Computed values

Task: estimate the HSE06@PBE result for the (11-20) face of CdZnSeTe (No. 156) (4.3 Å slab).
Answer: theoretical energy band gap 3.22 eV

Task: estimate the PET-OMat-S+D3(BJ) (machine-learned potential) result for a neutral Sb-on-As antisite in GaAl2AsSb2 (Cm) (30-atom cell, from the pure elements).
Answer: defect formation energy 0.55 eV

Task: estimate the revPBE result for Cs2Se3 (Cmc21) (remark: doubtful: it includes the strain energy of another functional's geometry).
Answer: formation enthalpy -0.80 eV per atom

Task: estimate the DFT (PBEsol) result for a neutral hydrogen interstitial defect (H$_{\mathrm{i}}$) in YScInN$_{3}$ (No. 44) (supercell size: 30 atoms, reference: pure elements).
Answer: defect formation energy 1.21 eV

Task: estimate the LDA (VWN) result for RuRh (P4/mmm) (remark: doubtful: it includes the strain energy of another functional's geometry).
Answer: enthalpy of mixing ΔH$_{mix}$ with respect to pure Fm-3m ruthenium and Fm-3m rhodium -8.598 meV/atom

Task: estimate the DFT (PBE) result for a nanosheet of Mo$_{2}$Re$_{2}$SeS$_{7}$ (remark: doubtful).
Answer: electron work function 4.44 eV

Q: What does DFT (PBEsol) give for CaTiB4C4 (P4/m)?
A: The DOS near E$_{F}$ (about ±0.4 eV) is 0.158 states/eV per atom.

Q: What does DFT (PBEsol) give for MnFeCoNi (Pmm2)?
A: The theoretical energy band gap is 0.00 eV.

Measurements on MgTiO3 (R-3) find a band gap of 3.7 eV (298 K).
Task: estimate the DFT-LDA result for geikielite (MgTiO3) (R-3).
Answer: theoretical energy band gap 3.54 eV

Task: estimate the DFT (PBEsol) result for a neutral copper-on-indium antisite defect (Cu$_{\mathrm{In}}$) in Cu$_{2}$InAlO$_{4}$ (No. 164) (supercell size: 32 atoms, reference: pure elements).
Answer: defect formation energy 2.11 eV

Task: estimate the DFT (PBEsol) result for the (10-10) face of Be$_{2}$Mn (No. 194) (7.1 Å slab) (remark: doubtful).
Answer: mean nearest-neighbour distance 2.095 Å, film thickness measured between the outermost atomic centers 6.126 Å and minimum nearest-neighbour distance 1.954 Å

Task: estimate the DFT (PBE) result for substitutional niobium on the tantalum site (Nb$_{\mathrm{Ta}}$) (site 1 of 2) in Ta$_{3}$Mo$_{2}$C$_{5}$ (No. 12) (1 in every 9 substituted) (remark: doubtful: it includes the strain energy of another functional's geometry).
Answer: substitution energy E$_{sub}$ 0.01 eV

Q: What does DFT (PBEsol) give for the (11-20) surface of RuCoNi (P3m1) (5.2 Å film)?
A: The electron work function is 4.56 eV.

Q: What does rev-vdW-DF2 give for a (100) thin film of NaAlSi (~8 Å thick, outermost Al replaced by Tl)?
A: The DOS near E$_{F}$ (about ±0.2 eV) is 0.400 states/eV per atom.

Task: estimate the DFT-LDA result for the (100) face of triclinic CuV$_{2}$O$_{6}$ (6.7 Å slab).
Answer: surface energy γ 0.64 J m⁻²

Q: What does DFT (PBE) give for TaTi$_{2}$Ge$_{2}$Si$_{4}$ (No. 3)?
A: The mean atomic volume is 14.9 A^3/atom.

Q: What does DFT (PBEsol) give for ordered Mg$_{0.75}$Zn$_{0.25}$F$_{2}$ (No. 71) (remark: doubtful)?
A: The direction-averaged hole mass m$_{h}$ (harmonic mean) is 2.088 m₀.

Q: What does PBE+D3(BJ) give for a sheet of 1T-TaS2 (P-3m1) (3 layers)?
A: The mean nearest-neighbour distance is 2.467 Å, the vertical distance between the top and bottom atoms is 14.67 Å and the average layer spacing d$_{avg}$ is 5.788 Å.

Q: What does DFT-LDA give for a nanosheet of Sb$_{2}$Te$_{3}$?
A: The CBM depth below vacuum is 4.28 eV.

Q: What does r2SCAN+D4 give for InGa$_{3}$Te$_{2}$SeS (No. 8) (remark: doubtful: it includes the strain energy of another functional's geometry)?
A: The energy of mixing ΔE$_{mix}$ (reference states: In$_{4}$Te$_{2}$SeS and Ga$_{4}$Te$_{2}$SeS, both in space group Cm) is 41.49 meV/atom.

Q: What does DFT (PBEsol) give for Al6C3SeS2 (P31m)?
A: The cell parameter a is 5.987 Å, the cell parameter along the c axis is 6.115 Å, the ρ is 2.983 g cm⁻³, the mean nearest-neighbour distance is 2.049 Å and the minimum nearest-neighbour distance is 1.914 Å.

Task: estimate the LAK result for a neutral hafnium-site vacancy (V$_{\mathrm{Hf}}$) (site 1 of 3) in Hf$_{5}$ZrC$_{6}$ (No. 12) (supercell size: 24 atoms, reference: pure elements) (remark: doubtful: it includes the strain energy of another functional's geometry).
Answer: defect formation energy 9.83 eV

Q: What does MS2 give for Au (Fm-3m)?
A: The DOS near E$_{F}$ (about ±0.2 eV) is 0.281 states/eV per atom and the average Fermi velocity is 13.54 10⁵ m/s.

Task: estimate the DFT (PBEsol) result for the (010) face of LiTi$_{2}$O$_{4}$ (No. 44) (8.0 Å slab).
Answer: mean nearest-neighbour distance 1.901 Å, film thickness measured between the outermost atomic centers 6.711 Å and minimum nearest-neighbour distance 1.812 Å